First-principles data

## CaPbMo2O8 in I-4, #82, neutral antisite Ca on the Mo sublattice (site 2 of 2), 24-atom simulation cell, with respect to the elemental phases
r²SCAN results
formation energy: 4.7 eV

## (11-20)-oriented AgIn surface in P3m1, #156, 6.5 Å slab
optB88-vdW results
remark: doubtful: it includes the strain energy of another functional's geometry
surface energy: 0.6 J/m²

## YSc2InN4 in R-3m, #166, neutral antisite In on the Sc sublattice, 32-atom simulation cell, with respect to the elemental phases
GGA-PBEsol results
formation energy: 4.5 eV

## (10-10)-oriented anti-CdI2-type Ta2C surface, 13.4 Å slab
DFT-LDA results
work function: 3.9 eV

## ZrSnSe4 in P2/m
DFT-LDA results
density of states within about 0.2 eV of the Fermi level: 0.262 states/eV per atom

## Hf2ZrSi3N8 in P1, #1
GGA-PBEsol results
mean distance from Hf to its 4 nearest neighbours: 2.084 Å

## WPb2 in P6222
GGA-PBEsol results
volume: 22 Å³ per atom

## InGaPAs in P3m1
GGA-PBE results
calculated gap between filled and empty levels: 0.023 eV

## MgZn5O6 in P31m, #157, neutral Zn vacancy (site 1 of 2), 36-atom simulation cell
GGA-PBE results
net spin moment of the cell: 1.995 μB
largest spin moment on one atom: 0.252 μB

## (11-20)-oriented CuPt-ordered Ga2AsSb surface, 6.4 Å slab
GGA-PBE results
ionization energy: 4.8 eV

## CoWP in Pnma, (001) surface, 6.7 Å film
r2SCAN+rVV10 results
work function: 4.4 eV

## PtAu in R-3m, neutral Au vacancy, 32-atom cell
DFT-LDA results
density of states within about 0.4 eV of the Fermi level: 0.761 states/eV per atom

## Cd3S2Te in C2/m, #12
optB88-vdW results
formation energy: -0.6 eV per atom

## (0001)-oriented WSiGe surface in P3212, #153, 8.9 Å slab
DFT-LDA results
remark: doubtful: it includes the strain energy of another functional's geometry
surface energy: 1.9 J/m²

## (100)-oriented InGaAlN3 surface in P21, #4, 9.8 Å slab
PBE0@PBE results
calculated band gap: 3.2 eV

## InAl2Sb3 in P1, #1, Zn on the Al site (site 4 of 4), 1 in every 8 substituted
PW91 results
remark: doubtful: it includes the strain energy of another functional's geometry
substitution energy: 0.5 eV

## BaPbSn2O6 in Pmm2
LAK results
electron effective mass: 0.26 electron masses

## NaLiO8Cl2 in Amm2, #38
SevenNet-0 (machine-learned potential) results
volume: 14 Å³ per atom

## HfZrTiSe6 in P312, #149, free-standing 2D crystal, thickness of 2 layers
PBE+D3(BJ) results
calculated band gap: 0.0 eV

## VB, (001) surface slab, ≈9-Å-thick layer
GGA-PBEsol results
density of states within about 0.2 eV of the Fermi level: 0.464 states/eV per atom

## SnSi4C5 in P3m1, #156
PET-OMat-S (machine-learned potential) results
formation energy: 0.1 eV per atom

## Hf2TiN3 in I4/mmm, #139, neutral Hf vacancy, 30-atom simulation cell
GGA-PBEsol results
mean outward shift of the defect site's first shell of neighbours: 0.086 Å
largest shift of a host atom: 0.138 Å

## (100)-oriented HfTiSi2 surface in Pmn21, #31, 3.7 Å slab
GGA-PBE results
surface energy: 2.0 J/m²

## (001)-oriented bcc Fe surface in Im-3m, #229, 4.2 Å slab
GGA-PBE results
work function: 3.8 eV
experiment: work function 4.4 eV ((001) face, approximate value)

## (10-10)-oriented Au2CuSn3 surface in P-3m1, #164, 7.4 Å slab
GGA-PBEsol results
mean distance to the nearest neighbour: 2.663 Å
distance between the film's outermost nuclei: 5.964 Å
shortest distance between two atoms: 2.599 Å

## (010)-oriented Al5P2As2Sb surface in Imm2, #44, 6.0 Å slab
GGA-PBEsol results
surface energy: 0.9 J/m²

## TaNbWSi6 in P2, #3, Ge on the Si site (next to 1 Nb, 9 Si, 1 Ta and 3 W), 1 in every 24 substituted
GGA-PBEsol results
substitution energy: 0.6 eV

## spinel MgIn2O4 in Fd-3m, #227, neutral O vacancy, 28-atom simulation cell, with respect to the elemental phases
MACE-MPA-0 (machine-learned potential) results
formation energy: 5.1 eV

## GeSi3O8 in Pmmm, #47
GGA-PBE results
formation energy: -2.3 eV per atom

## Nb2SiC in P4/mmm, #123
GGA-PBEsol results
remark: doubtful: it includes the strain energy of another functional's geometry
energy of mixing from NbC and NbSi in the Fm-3m structure: 421.9 meV/atom

## YSc2N3 in C2/m, #12, neutral N vacancy (site 3 of 4), 24-atom simulation cell, with respect to the elemental phases
GGA-PBE results
formation energy: 3.3 eV

## trigonal Te in P3121, #152, neutral lattice vacancy, 27-atom simulation cell, with respect to the elemental phases
DFT-LDA results
remark: doubtful: it includes the strain energy of another functional's geometry
formation energy: 0.8 eV
experiment: Te (P3121): vacancy formation energy 0.8 eV (single crystal, approximate, from quenched-in acceptor concentration attributed to vacancies, quenching)